DFT results

Within GGA-PBEsol, In3Al3P5Sb (P3m1, no. 156) is found to have an electronic density of states near the Fermi level (within about 0.4 eV) of 0.096 states/eV per atom.
A 2D sheet of LiH2N (C2/c, no. 15) (1 layer) was studied in HSE06+D3, where its energy of cleavage equals 0.25 J m⁻².